Computed values

compound, symmetry, functional, result, measured
Ti3Zn2O8, "P1, no. 1", HSE06, calculated direct band gap 4.36 eV; theoretical density 4.50 g/cm^3; decomposition energy (negative if stable) 27 meV/atom, "ZnTi1.5O4 (alloy, spinel, Fd-3m): density 4.52 g/cm³ (X-ray density)"
Nb4LaKO12, "Pmc21, no. 26", HSE06, calculated direct band gap 4.26 eV, -